First-principles data

Task: estimate the r2SCAN result for 4 atomic planes of cubic (rock-salt) TiN(001) sandwiched between two fcc Cu(111) electrodes (layers named in order from the bottom, domain matching 5:3:5 in surface cells, strain within 2.3%, close-packed rows offset in azimuth by 14° then 14° relative to the preceding layer, one lead twinned relative to the other) (remark: an idealized interface).
Answer: net charge per unit area of the bottom Cu from Bader analysis -1.0 e/nm², TiN net Bader charge per unit interface area 2.1 e/nm² and electrons lost per unit area by the upper Cu (Bader analysis, negative if gained) -1.0 e/nm²